{"compound": "the gas-phase dissociation Co(NH2)2⁻ → Co(NH2)⁻ + NH2", "method": "ωB97M-V//ωB97X-D3(BJ)", "remark": "not checked against measurements", "dissociation energy at 0 K [eV]": 3.59}
{"compound": "gas-phase dissociation SnMe3I⁻ → SnMe2I⁻ + CH3", "method": "ωB97M-V//ωB97X-D3(BJ)", "remark": "not checked against measurements", "dissociation energy at 0 K [eV]": 0.98}
{"compound": "the gas-phase dissociation In(hmds)⁻ → In + hmds⁻", "system": "hmds: bis(trimethylsilyl)amido", "method": "ωB97M-V//ωB97X-D3(BJ)", "remark": "not checked against measurements", "dissociation energy at 0 K [eV]": 1.22}
{"compound": "H atom loss from the rearranged gas-phase NiHCl⁺ ion to give NiCl⁺", "method": "ωB97M-V//ωB97X-D3(BJ)", "remark": "not checked against measurements", "dissociation energy at 0 K [eV]": 3.42}